[PBE0-D3(BJ)/SMD//B3LYP-D4] reaction between H2O2 and In(OH)2(NHInCl2(H2O))(H2O) in water yielding InCl2(OOH)(H2O) and In(OH)2(NH2)(H2O), in pure water, 1 M undissociated molecules, continuum solvation only (remark: checked against only a few measurements): ΔrG(25 °C) = 24.9 kJ mol⁻¹
[DLPNO-CCSD(T)/CBS//B3LYP-D4 plus ωB97M-V/SMD solvation] reaction H2O2 + SiF2(OH)(GeH3) → H2O + SiF2(OH)(OGeH3) in aqueous solution, in pure water, 1 M undissociated molecules, continuum solvation only (remark: checked against only a few measurements): ΔrG(25 °C) = -481.4 kJ mol⁻¹